First-principles data

crystal	space group	case	functional	remark	result
reaction Ru(acac)3(g) + [Al(N(CH3)2)3]2(g) → Ru(s) + 2 Al(N(CH3)2)2(acac)(g) + Hacac(g) + 2 CH3NCH2(g) + 1/2 H2(g)	-	Hacac: acetylacetone (enol), acac: acetylacetonate	rev-vdW-DF2	this method missed its lab check, putting depositions too far uphill	reaction energy (electronic) 0.00 eV; Δ_rG at 200 °C, p_i = 1 bar for every gas -3.35 eV; Δ_rG at 300 °C, p_i = 1 bar for every gas -3.97 eV; Δ_rG at 400 °C, p_i = 1 bar for every gas -4.58 eV
reaction Rh(hfac)(CO)2(g) + Zn(C2H5)2(g) → Rh(s) + Zn(C2H5)(hfac)(g) + 1/2 C2H4(g) + 1/2 C2H6(g) + 2 CO(g)	-	hfac: hexafluoroacetylacetonate	ωB97M-V with measured sublimation enthalpies	this method missed its lab check	298 K reaction enthalpy -0.80 eV
rupture of the Si–N bond of SiF3-N(SiH3)2 (a model cluster for silicon nitride) by a water molecule with the aid of ethane-1,2-diamine in aqueous solution	-	3 added explicit waters, c(etchant) = 1 mol/L, along the associative path	ωB97M-V/SMD//B3LYP-D4	this method missed its lab check; ωB97M-V's Si-N barriers are far below those from measured etch rates	Gibbs free energy barrier at 25 °C (largest rise from the reactants or any preceding minimum) 46.9 kJ/mol; log10 of the per-bond transition state theory rate in s⁻¹ at 25 °C in 1 M etchant 4.6
substrate-free Hf0.5Zr0.5O2 film with a thickness of 8 cation layers, cut parallel to the (100) plane of the polar Pca21 crystal	-	polar along c, Hf and Zr ordered in alternate layers, after adsorption of 2 H2O on each face of the 26 Å² cell	r2SCAN+rVV10	not checked against measurements	mean bond length in cation plane 1 from the P+ surface 2.135 angstrom; mean bond length in cation plane 2 from the P+ surface 2.137 angstrom; mean bond length in cation plane 3 from the P+ surface 2.138 angstrom; mean bond length in cation plane 4 from the P+ surface 2.138 angstrom; mean bond length in cation plane 5 from the P+ surface 2.138 angstrom; mean bond length in cation plane 6 from the P+ surface 2.138 angstrom
Zr single atom + V_S(top) in free-standing 1H-WS2 monolayer	-	-	RPBE on r2SCAN+rVV10 geometries	not checked against measurements	top-to-bottom penetration barrier (E_b) from the as-landed adsorbed state 7.17 eV; penetration barrier from below, relative to the landing site 3.93 eV
zinc blende BP	F-43m, No. 216	In_B, N_defect = 1E+20 cm-3, zero defect charge	r2SCAN + T-matrix and Boltzmann transport	this method missed its lab check	average phonon-defect scattering rate at 1.5 THz 0.62 ns⁻¹; average phonon-defect scattering rate at 2 THz 2.9 ns⁻¹; average phonon-defect scattering rate at 3 THz 120 ns⁻¹; average phonon-defect scattering rate at 4 THz 250 ns⁻¹; average phonon-defect scattering rate at 6 THz 60 ns⁻¹; average phonon-defect scattering rate at 8 THz 120 ns⁻¹
amorphous InGaZnO4 of low density (5.24 g/cm³)	-	O atom (bonded to 2 In and 1 Zn at 1.96 to 2.12 Å), defect-free, quenched sample 1	r2SCAN with semicore states	such values missed their lab check; a learned potential made the glass	¹⁷O quadrupole coupling constant (C_Q) 4.83 MHz
non-crystalline In–Ga–Zn oxide with [In]:[Ga]:[Zn] = 2:2:1	-	O atom (bonded to 1 Ga and 2 Zn at 1.82 to 1.94 Å), pristine, quenched model 8	HSE06 on r2SCAN geometries	such values missed their lab check; a learned potential made the glass	¹⁷O quadrupole coupling constant (C_Q) 4.86 MHz
4-layer stack of BN in Ab Bc Ca Ab stacking	-	site order bottom to top, uppercase = anion, symmetric double-gate doping, T_el = 300 K, fixed ions	rev-vdW-DF2 with spin-orbit coupling	not checked against measurements; rough if the carriers fill a light pocket	Fermi level (VBM set to zero) when doped with 3×10¹³ holes per square centimetre -1 meV; Fermi level (VBM set to zero) when doped with 1×10¹³ holes per square centimetre 26 meV; Fermi level (VBM set to zero) when doped with 0.3×10¹³ holes per square centimetre 53 meV
hydrogenated amorphous silicon carbonitride (SiCN:H) with 39% H (modelled as Si36N22C28H54)	-	reaction Si-N + NH3 → Si-NH2 + H-N of one molecule with one Si-N bond, at one 1.77 Å bond picked as typical, with the attacked Si bonded to 1 N and 3 C, and the leaving N to 3 Si at angles of 113° and 119° to the bond	rev-vdW-DF2 on r2SCAN+rVV10 geometries	the same calculation in r2SCAN+rVV10 missed its lab check on reaction energies; the glass is a bond-switching model	Δ_rE relative to the infinitely separated molecule and glass, negative if exoergic 1.18 eV
the Σ81 (778)[1-10] symmetric tilt grain boundary in bcc W	-	-	r2SCAN	-	closest W-W approach 2.42 angstrom
bare Co(0001) slab	-	surface Co atom (bonded to 9 Co, and to F of the adsorbate; 0.2 Å above the adsorbate-free surface's top heavy atom; one of 6 alike) beside reacted MoF6 (split into F5Mo (on Co) and F (on Co)), θ = 1.19 nm⁻²	PBEsol ΔSCF on r2SCAN+rVV10 geometries	its lab check passed, but had no case like this; other products may be lower; about the mean of a spin-split line	Co 2p3/2 core-level shift with respect to the substrate line -0.23 eV
coherently strained Ti on Al(100)	-	-	PBEsol	the same calculation in r2SCAN+rVV10 missed its lab check on wetting	incremental formation energy per atom of layer 1 vs. unstrained bulk metal (negative values indicate wetting) 0.19 eV; ΔE_f (ML 2) per atom vs. unstrained bulk metal -0.20 eV; ΔE_f (ML 3) per atom vs. unstrained bulk metal 0.03 eV; Δγ for the first monolayer, bulk-metal reference 0.38 J/m2; E_b per atom at 1 ML vs. free atoms (positive = bound) 5.63 eV; energy cost per atom of placing the first monolayer in the second layer, with the substrate's top layer above it -0.89 eV
the reaction HN(CH3)2* → CH3NHCH2* + H* on Si-terminated CoSi2(111)	-	-	rev-vdW-DF2	not checked against measurements	reaction energy at infinite separation of the adsorbed species 0.40 eV
the gas-phase dissociative ionization e⁻ + ZnMe(OAc) → ZnMe + OAc⁺ (rearranged) + 2 e⁻	-	-	r2SCAN-D4//ωB97X-D3(BJ)	not checked against measurements	thermochemical threshold E_th(0 K) 12.21 eV
the gas-phase ion-pair formation e⁻ + BFCl → BF⁺ + Cl⁻ + e⁻	-	-	r2SCAN-D4//ωB97X-D3(BJ)	not checked against measurements	thermochemical threshold E_th(0 K) 10.42 eV
non-crystalline In–Ga–Zn oxide with [In]:[Ga]:[Zn] = 1:4:1	-	Ga atom (bonded to 4 O at 1.82 to 1.90 Å) (the highest in coupling of 3 such), pristine, quenched model 1	r2SCAN	such values missed their lab check; a learned potential made the glass	gallium-71 quadrupolar coupling C_Q 13.4 MHz; quadrupolar asymmetry 0.88
dissociative attachment process e + CoF3 → F⁻ + CoF2 in the gas phase	-	-	PBE0-D3(BJ)//ωB97X-D3(BJ)	not checked against measurements	thermochemical threshold E_th(0 K) -0.22 eV
dehydrated a-SiO2 (strained, exposed Si sites, 1.4 free OH nm⁻²)	-	C atom (in C4H10N; bonded to 2 H, N and C; one of 2 alike) of reacted SiH2(NEt2)2 (split into C4H12NSi (on O) and C4H10N (on Si)), θ = 0.69 nm⁻²	r2SCAN on r2SCAN+rVV10 geometries	one small patch, and a learned potential made the glass; the surface is metastable, as it has a lower form; other products may be lower	ground-state partial charge on C from Bader analysis 0.37 e; net Bader charge of the core-ionized carbon atom, core-hole charge included -0.72 e; ΔN_Bader of the adsorbate (core-hole state minus ground state, overestimates charge transfer) 0.10; CLS_max − CLS_min for C 1s over like atoms (initial state) 0.13 eV
monoclinic P21/c Hf0.5Zr0.5O2 with 6.25% cation-site Y doping and 1.56% of O sites vacant for charge compensation	-	in-plane lattice fixed to the polar phase's (001) plane at +3% biaxial strain, most stable orientation of this phase, one Hf15Zr15Y2O63 special quasirandom structure	LDA	not checked against measurements	energy relative to the polar o-phase (Pca2_1) film -100.4 meV per formula unit
Si in place of Al at the 180° domain wall on (21-30) in wurtzite AlN	-	an IDB* with a kink every 2½ cells, whose step moves those kinks, at +2% biaxial strain across the polar axis, charge +1, one defect per 82 Å² of wall	HSE06 on r2SCAN+rVV10 geometries	not checked against measurements; uncorrected for its images' field, which can attract the wall	easier-direction activation barrier for a domain-wall step across the defect 1.423 eV; E_b (wall step through the defect, harder direction) 1.423 eV; overall activation energy for the domain wall to cross the defect, easier direction 1.447 eV; overall migration barrier of the domain wall past the defect in the harder direction 1.507 eV
Nb	Im-3m	interstitial H	LAK + defect scattering theory	-	dρ_0/dc (c → 0) 0.781 μΩ cm per at.%
BI3(a) → BI2(a) + I(a) on the Cu(111) facet	-	-	r2SCAN+rVV10//rev-vdW-DF2	not checked against measurements	reaction energy at infinite separation of the adsorbed species -0.48 eV
MoO(C6H6)(a) → Mo(C6H6)(a) + O(a) on the Mo(110) facet	-	-	harmonic transition-state theory on r2SCAN+rVV10//rev-vdW-DF2	the same calculation in rev-vdW-DF2 missed its lab check on barriers; the saddle has no imaginary mode on a rigid slab; the barrier may be too low, as DFT didn't follow the whole path	log10 k_fwd (s⁻¹) at 200 °C 3.3; log10 k_fwd (s⁻¹) at 300 °C 5.0; log10 k_fwd (s⁻¹) at 400 °C 6.2; log10 of the reverse rate coefficient in s⁻¹ per surface site at 300 °C, for unit coverages of the reacting species 3.7
gas-phase dissociative electron attachment e⁻ + HfCpF2 → HfF2 + Cp⁻	-	-	ωB97M-V//ωB97X-D3(BJ)	not checked against measurements; the spin-orbit correction may lower a closed shell slightly too much	thermochemical threshold E_th(0 K) 2.46 eV
aqueous In–As oxidation reaction between Br2 and the In(OH)2(H2O)–AsH2 molecular cluster model of InAs	-	microsolvated by 3 additional H2O, c(etchant) = 1 mol/L, oxidation in multiple steps	PBE0-D3(BJ)/SMD//B3LYP-D4	this method missed its lab check; another path, with a much lower barrier, may be taken instead; rough, as its top isn't a saddle; the metal has fewer neighbors than in many solids, so may react far more easily than its film; the metal may hold too few waters; ωB97M-V's barriers on metals are below measured ones	Gibbs free energy barrier at 25 °C (largest rise from the reactants or any preceding minimum) 19.1 kJ/mol; log10 of the per-bond transition state theory rate in s⁻¹ at 25 °C in 1 M etchant 9.4
wurtzite Al0.67Sc0.33N with Y on 16.7% of the cation sites	-	(0001) film at -1% biaxial strain, one quasi-random Al24Sc16Y8N48 cell	r2SCAN+rVV10	-	volumetric mass density 3.806 g/cc; effective polar phonon frequency for E ⊥ c 562 cm-1; effective polar phonon frequency parallel to c 436 cm-1
amorphous Al2O3 with 7.2 OH per nm²	-	reaction [C4H12NSi]* + Mo(C6H6)2 → [C4H12NSi]Mo(C6H6)* + C6H6 at a full inhibitor layer of bis(dimethylamino)dimethylsilane (bound by SiMe2(NMe2)2 + H* → SiC4H12N* + C2H7N; 1.8 per nm²), less one molecule per cell,, 1.11 nm² cell	r2SCAN+rVV10	not checked against measurements; a structure isn't fully relaxed; one patch of a glass that a learned potential made; the slab has a lower form	reaction energy from the separated reactants to the separated products 1.63 eV
the gas-phase dissociative ionization e⁻ + RhCl(CO)2 → RhCl(CO) + CO⁺ + 2 e⁻	-	-	B2GP-PLYP-D3(BJ)//ωB97X-D3(BJ)	not checked against measurements; a ground state's spin is unsure	thermochemical threshold E_th(0 K) 16.13 eV
an extra Tl atom in hydrogenated amorphous silicon carbonitride (SiCN:H) with 39% H	-	mean over cells' lowest sites	HSE06 on r2SCAN geometries	not checked against measurements; the glass is a bond-switching model	transition level ε(+/0) measured from the VBM 2.89 eV
Langmuir–Hinshelwood reaction between Mo(NH2)F* and H* giving Mo(NH2)* and HF* on Mo/N-terminated beta-Mo2N(001)	-	-	harmonic transition-state theory on r2SCAN+rVV10//rev-vdW-DF2	the same calculation in rev-vdW-DF2 missed its lab check on barriers; the saddle is only one stage's, and another may be higher; DFT didn't follow the whole path	log10 k_fwd (s⁻¹ per site, unit coverages) at 200 °C -12.2; log10 k_fwd (s⁻¹ per site, unit coverages) at 300 °C -7.5; log10 k_fwd (s⁻¹ per site, unit coverages) at 400 °C -4.3; log10 of the reverse rate coefficient in s⁻¹ per surface site at 300 °C, for unit coverages of the reacting species 11.8
2×1 reconstruction of the clean Ge(001) surface	-	neutral P atom on Ge's site, cell cross-section 1.28 nm² parallel to the surface	rev-vdW-DF2//r2SCAN+rVV10	r2SCAN+rVV10 missed its lab check	surface-layer segregation energy, referenced to the ninth layer, negative if favourable -0.58 eV; segregation energy to the 2nd atomic layer from the 9th (negative = energetically favored) -0.48 eV; third-layer segregation energy between the dimer rows, referenced to the ninth layer, negative if favourable -0.11 eV; third-layer segregation energy under a dimer row, referenced to the ninth layer, negative if favourable -0.55 eV; segregation energy from the ninth to the fourth atomic layer (between the dimer rows), negative if favourable -0.12 eV; energy of the atom in the fourth layer under a dimer row relative to the ninth layer -0.44 eV